MgRuO4 (P2/c) by r²SCAN => volume 10.6 Å³/atom